{"compound": "SrRhPb", "space_group": "Pnma", "system": "(210) surface", "method": "DFT (r2SCAN)", "vacuum work function [eV]": 3.26}
{"compound": "VZn2Ga", "space_group": "P4/mmm, tetragonal", "system": "(111) facet", "method": "r²SCAN+rVV10", "vacuum work function [eV]": 4.74}
{"compound": "B2 CaCd", "space_group": "Pm-3m, cubic", "system": "(211) facet", "method": "DFT (r2SCAN)", "vacuum work function [eV]": 3.05}
{"compound": "Nb2W3Mo4", "space_group": "P-3m1, trigonal", "system": "(01-16) facet", "method": "DFT (r2SCAN)", "vacuum work function [eV]": 4.00}
{"compound": "NiPt8", "space_group": "I4/mmm, tetragonal", "system": "(211) facet", "method": "DFT (r2SCAN)", "vacuum work function [eV]": 5.16}
{"compound": "cubic Laves phase yttrium dialuminide", "system": "(100) facet", "method": "DFT (r2SCAN)", "vacuum work function [eV]": 3.24}
{"compound": "PdAu", "space_group": "Pmma, orthorhombic", "system": "(100) facet", "method": "DFT (r2SCAN)", "vacuum work function [eV]": 5.29}
{"compound": "ZrPd5Si", "space_group": "P4/mmm, tetragonal", "system": "(112) facet", "method": "DFT (r2SCAN)", "vacuum work function [eV]": 4.86}
{"compound": "Ca3Ag3Zn8", "space_group": "Immm", "system": "(100) surface", "method": "r²SCAN+rVV10", "vacuum work function [eV]": 3.84}
{"compound": "Sr2Rh3Ge", "space_group": "R-3m, rhombohedral", "system": "(01-12) facet", "method": "DFT (r2SCAN)", "vacuum work function [eV]": 3.08}
{"compound": "MgZrPt6", "space_group": "P4/mmm, tetragonal", "system": "(112) facet", "method": "DFT (r2SCAN)", "vacuum work function [eV]": 4.95}
{"compound": "Ta3Ge2", "space_group": "P4/mbm, tetragonal", "system": "(211) facet", "method": "DFT (PBEsol)", "vacuum work function [eV]": 4.31}